compound & symmetry & system & functional & result \\
\hline
Ni-Au-In compound Ni$_2$AuIn$_4$ & - & (10$\bar{1}$1)-cut slab, ~7 Å thick, indexed on the ordered crystal's axes, outermost In replaced by Ag & SOGGA & E$_{vac}$ − E$_F$ 4.2 eV \\
Y-Fe-Ga compound Y$_3$Fe$_4$Ga$_4$ & I$\bar{4}$2m, No. 121 & neutral antisite Ga on the Fe sublattice (GaFe), 33-atom simulation cell, with respect to the elemental phases & MACE-MPA-0 (machine-learned potential) & defect formation energy -0.3 eV \\
BaSr$_2$AlO$_4$F & I4/mcm, No. 140 & - & hybrid DFT (HSE06) & calculated max. energy gap near E$_F$ 6.118 eV; calculated energy gap between occupied and unoccupied states 6.118 eV \\
Ir-Au-Zn compound IrAu$_2$Zn$_5$ & C2/m, No. 12 & neutral missing Au atom (VAu), 32-atom simulation cell, with respect to the elemental phases & MACE-MPA-0 (machine-learned potential) & defect formation energy 0.5 eV \\